Calculated properties

PET-OMAD-S (machine-learned potential) run on AgAl4Cu (space group P4/mmm) (remark: without LO-TO splitting) finished: top optical phonon = 330 cm⁻¹
PBEsol run on Mg2CdHg3O6 (space group R3) finished: volume = 15 Å³ per atom
PBE run on Ce2O6Zr (space group Immm), +0.5% biaxial strain in the (100) plane finished: volume = 13 Å³ per atom
rev-vdW-DF2 run on Ge4SSnTe4 (space group R3m), +0.75% biaxial strain in the (11-20) plane finished: mean electron mass = 0.28 electron masses
optB88-vdW run on Ga5Mo2 (space group P4/mbm), +5.4% shear strain between [100] and [001] finished: density of states within about 0.4 eV of the Fermi level = 0.494 states/eV per atom
r2SCAN run on Ag2Cu2SeTe (space group P4mm) finished: energy of formation = -0.1 eV per atom
PBEsol run on bismuth oxyselenide (Bi2O2Se) (space group I4/mmm) finished: shear modulus (Hill average) = 34.95 GPa, Young's modulus (Hill average) = 92.52 GPa, elastic constant C11 = 164.2 GPa, elastic constant C12 = 78.68 GPa, elastic constant C13 = 47.74 GPa [measured: Young's modulus = 59.9 GPa]
rigid-ion Morse (force field) run on Mg3MnO4 (space group C2/m), +0.75% uniaxial strain along [001] finished: volume = 10 Å³ per atom
PBE run on Mn3Al (space group I4/mmm) finished: density of states within about 0.2 eV of the Fermi level = 0.925 states/eV per atom, mean Fermi velocity = 2.605 10⁵ m/s, spin polarisation near the Fermi level = -52.05 %, largest spin moment on one atom = 2.723 μB
PBE run on Hf2SiN4 (space group Cc) finished: volume = 12 Å³ per atom
PBEsol run on silica (SiO2) (space group C2/c), -1.6% uniaxial strain along [001] finished: longest distance from Si to its first shell of neighbours = 1.623 Å
SevenNet-0 (machine-learned potential) run on MoW (space group R-3m) finished: volume = 16 Å³ per atom
PW91 run on platinum dialuminide (PtAl2) (space group I4/mmm), -3% biaxial strain in the (001) plane finished: lowest optical phonon at the zone centre (negative if imaginary) = 185.5 cm⁻¹
PBE run on Fe5In5ScZr4 (space group R3m) finished: lattice constant a = 4.419 Å, lattice constant c = 54.52 Å
MACE-MPA-0+D3(BJ) (machine-learned potential) run on O8Ti3Zr (space group Cm), -1% biaxial strain in the (100) plane finished: volume = 13 Å³ per atom
PBE run on BiCu6In (space group Pmm2) finished: density of states within about 0.2 eV of the Fermi level = 0.297 states/eV per atom
PBE run on AlGaS3 (space group C2/m) (remark: doubtful) finished: hole mass (harmonic mean over directions) = 0.464 m_e
rev-vdW-DF2 run on hexagonal boron nitride, +0.75% biaxial strain in the (0001) plane finished: lattice constant a = 2.529 Å, lattice constant c = 6.556 Å, density = 2.270 g/cm³, mean distance to the nearest neighbour = 1.460 Å, shortest distance from B to its first shell of neighbours = 1.460 Å, longest distance from B to its first shell of neighbours = 1.460 Å [measured: unstrained BN (hexagonal (h-BN), P63/mmc): a = 2.504, c = 6.666 Å; unstrained BN (layered, graphite-like, P63/mmc): density = 2.25 g/cm³]
PBEsol run on CoMnNi (space group I4mm) finished: net moment = 0.0 μB per atom
PBEsol run on AlO3V (space group R-3), -1.5% biaxial strain in the (0001) plane finished: volume = 9 Å³ per atom
PBE run on InGa2Al3P6 (space group P31m) (remark: doubtful) finished: mean electron mass = 0.32 electron masses
PBEsol run on Fe3Mn (space group P-6m2) (remark: doubtful) finished: energy relative to the P2/m structure = -78.90 meV/atom
MACE-MPA-0 (machine-learned potential) run on YbScSi2 (space group Amm2) finished: lowest optical phonon at the zone centre (negative if imaginary) = 134.1 cm⁻¹
PBE run on Hg3S2Se (space group P3m1) (remark: doubtful) finished: elastic constant C44 = 12.69 GPa, Poisson's ratio (Hill average) = 0.366, longitudinal speed of sound in a polycrystal = 2.999 km/s, transverse speed of sound in a polycrystal = 1.379 km/s, elastic Debye temperature = 151.8 K